Computed values

crystal & functional & result \\
\hline
CH₃CH(CH₃)NCHCH₃/NiSi(010) (Ni/Si-terminated, axis convention b < a < c) & rev-vdW-DF2 & d_min(C–Si), adsorbate C to surface Si 1.95 angstrom; d_min(N–Si), adsorbate N to surface Si 1.79 angstrom; d_min(N–Ni), adsorbate N to surface Ni 2.28 angstrom; C–C bond length in the adsorbate 1.53 angstrom; largest C-N bond length inside the adsorbate 1.51 angstrom \\
CH3CH(CH3)NC(CH)NCH(CH3)CH3 adsorbed on Co/Si-terminated CoSi2(110) & rev-vdW-DF2 & d_min(C–Si), adsorbate C to surface Si 1.87 angstrom; d_min(C–Co), adsorbate C to surface Co 2.06 angstrom; d_min(H–Co), adsorbate H to surface Co 1.79 angstrom; d_min(N–Si), adsorbate N to surface Si 1.88 angstrom; d_min(N–Co), adsorbate N to surface Co 2.07 angstrom; C–H bond length in the adsorbate 1.16 angstrom \\